DFT results

Compound & Space group & Theory & Result & lab value \\
\hline
CH6N6O & P21/c & r²SCAN+rVV10 shifted to the HSE06 gap & refractive index at 589 nm (nearly perpendicular to the ab plane) 1.52; refractive index at 589 nm (along b) 1.80; refractive index at 589 nm (at 3° from a) 1.82 & - \\
BiC2SnZr4 & P-6m2 & r2SCAN & field gradient Vzz (Sn) -34.2 ×10²¹ V/m²; field gradient's asymmetry (Sn) 0.00; field gradient Vzz (C) 0.15 ×10²¹ V/m²; field gradient's asymmetry (C) 0.00; field gradient Vzz (Bi) -53.7 ×10²¹ V/m²; field gradient's asymmetry (Bi) 0.00 & - \\
Os2U2Zn & Immm & r2SCAN & resistivity times mean free path along worst axis 14.7 ×10⁻¹⁶ Ω m²; spin polarisation of current -9 % & - \\
TlHg2Cl4 & P1 & r²SCAN+rVV10 & theoretical band gap 2.40 eV & - \\
α-BBO (BBO) & - & r2SCAN & gap slope with pressure 89.1 meV/GPa; theoretical gap slope with log volume -3.36 eV; theoretical least direct gap slope with log volume -3.13 eV; hydrostatic bulk modulus 37.7 GPa & BaB2O4 (β, R3): bulk modulus 60.6 GPa \\
Sr2Pd3PtSi4 & P-4m2 & r2SCAN & interband ε2 (0.5 eV) 51; interband ε2 (0.75 eV) 51; interband ε2 (1 eV) 38; interband ε2 (1.25 eV) 26; interband ε2 (1.5 eV) 19; interband ε2 (2 eV) 9.4 & - \\
NiRh3 & Pmmm & r2SCAN & magnetisation 0.37 T; spin polarisation at Fermi level -4 % & - \\
Nb3S6Sn & P63/mcm & r2SCAN & colour CIELAB (L*) 68; colour CIELAB (a*) 0.00; colour CIELAB (b*) -1; colour CIELAB (C*) 1 & - \\
Ge2O7SrV & C2 & r²SCAN+U & site moments (V) 0.81 μB & - \\
SeBr2 & Fd-3m & HSE06 & theoretical least direct gap 1.21 eV; theoretical band gap with spin-orbit coupling 0.00 eV & - \\
CeAgBr4 & P2/m & r²SCAN+rVV10 & formation energy -1.50 eV per atom & - \\
AlTe3Y & Ama2 & r²SCAN+rVV10 & gap slope with pressure -45.1 meV/GPa; theoretical gap slope with log volume 0.72 eV; theoretical least direct gap slope with log volume 0.81 eV; hydrostatic bulk modulus 15.9 GPa & - \\
KS4Sc & P4/nbm & r2SCAN & r2SCAN gap without the coupling 0.95 eV & - \\
CCd2Sc2 & R-3m & r2SCAN & formation energy -0.42 eV per atom & - \\
praseodymium orthotantalate & P21/c & r2SCAN & shear modulus 48.0 GPa; Young's modulus 130 GPa; Poisson ratio 0.36; density 7.94 g/cm³; hydrostatic bulk modulus 145 GPa; universal anisotropy index 6.7 & - \\
AgF6TlZr & P312 & r2SCAN & nearest neighbours (Zr–F) 2.02 Å; nearest neighbours (Ag–F) 2.47 Å; nearest neighbours (Tl–F) 2.80 Å & - \\